DFT results

Within transition-state theory on r2SCAN on r2SCAN+rVV10 geometries, one CO2 molecule in SiO$_{2}$ in the amorphous state (remark: not checked against measurements; a learned potential made the glass; uncertain by an order of magnitude or more; a real film may be far more permeable) is found to have a log10 of the permeability in mol/(m s Pa) (dilute gas, 200 °C, median over 5 cells) of -26.5, a log10 of the permeability in mol/(m s Pa) (dilute gas, 400 °C, median over 5 cells) of -23.3 and a log10 of the permeability in mol/(m s Pa) (dilute gas, 900 °C, median over 5 cells) of -19.9.

Within binary-encounter-Bethe (BEB) theory on Hartree-Fock orbitals with an ωB97M-V threshold, gaseous InCl3(NCMe) (name: (acetonitrile)trichloroindium) (remark: not checked against measurements) is found to have a peak total electron-impact ionization cross section of 18.9 Å² and an electron energy at the peak of the ionization cross section of 74 eV.